DFT results

[r2SCAN+rVV10] K2Er2HfSe6 [C2/m]: effective mass of electrons = 0.61 m_0
[r2SCAN+U] V3OF7 [C2221]: effective mass of electrons = 6.50 m_0
[r2SCAN+U] Mn3Ti(PO4)4 [Pm]: effective mass of electrons = 1.80 m_0
[r2SCAN+U] monoclinic FePO4·2H2O: effective mass of electrons = 17.00 m_0
[r2SCAN+rVV10] Ag2SnGeSe4 [Pmn21]: effective mass of electrons = 0.35 m_0
[r2SCAN+rVV10] RbBaSb [P63/mmc]: effective mass of electrons = 0.32 m_0
[r2SCAN+U] YCu4Co3O12 [Im-3]: effective mass of electrons = 2.20 m_0
[r2SCAN+rVV10] Pb4(CO3)Cl6·H2O [P21/m]: effective mass of electrons = 0.57 m_0
[r2SCAN+rVV10] C4H2N2O4 [P212121]: effective mass of electrons = 5.20 m_0
[r2SCAN+rVV10] SiHTe [C2/m]: effective mass of electrons = 0.48 m_0
[r2SCAN+rVV10] Ra(OH)Cl·2H2O [P4/nmm]: effective mass of electrons = 0.39 m_0
[r2SCAN+rVV10] K5AsS4Cl2 [Amm2]: effective mass of electrons = 1.70 m_0
[r2SCAN+rVV10] K3IrCl6 [P21/c]: effective mass of electrons = 2.10 m_0
[r2SCAN+U] Bi2NiAlO6 [R3]: effective mass of electrons = 3.60 m_0
[r2SCAN] Ta3P6TeO24 [R3]: effective mass of electrons = 4.90 m_0
[r2SCAN+U] Ba2CoSi2O7 [C2/c]: effective mass of electrons = 19.00 m_0